Computed values

r2SCAN gives Cu2ZnSiS4 (space group Pmn21) (-0.75% biaxial strain in the (001) plane) a lowest optical phonon at the zone centre (negative if imaginary) of 65.90 cm⁻¹, a mean electronic relative permittivity of 6.722 and a long-wavelength refractive index (mean over directions) of 2.593.

SevenNet-0 (machine-learned potential) predicts that orthorhombic manganese tetraboride (space group Pnnm, orthorhombic) has a lowest optical phonon at the zone centre (negative if imaginary) of 155.5 cm⁻¹.

PBEsol gives gahnite (zinc aluminate) (uniaxial [110] strain of -1.5%) a lowest optical phonon at the zone centre (negative if imaginary) of 186.3 cm⁻¹.

PBE0+SOC gives trigonal lithium indium telluride (space group P-3m1, trigonal) (at 2 GPa) a lowest optical phonon at the zone centre (negative if imaginary) of 90.72 cm⁻¹.